Simulation summary

crystal	symmetry	system	functional	remark	result
1T-HfTe2	P-3m1	Ru substituting for Hf, 1 in 9	PET-OMAD-S (machine-learned potential)	doubtful: it includes the strain energy of another functional's geometry	substitutional energy 2.6 eV
As<sub>8</sub>GaIn<sub>7</sub>	P2	silicon on the arsenic site (SiAs) (site 4 of 4), substituted fraction x = 1/16	DFT-HSE06	-	calculated widest gap in the density of states around E<sub>F</sub> 0.422 eV; calculated highest occupied to lowest unoccupied eigenvalue gap 0.000 eV
CrPd9Au2	P4/mmm	In substituting for Au, 1 in 4	DFT-r2SCAN	not the ground state	spin polarization near the Fermi level 19.90 %; maximum local spin moment 3.349 μB
Pt<sub>7</sub>V	I4/mmm	-	DFT-r2SCAN	-	electronic DOS in a window of about ±0.2 eV centered on the Fermi energy 1.169 states/eV per atom; spin polarization near the Fermi level 28.02 %; maximum local spin moment 1.478 μB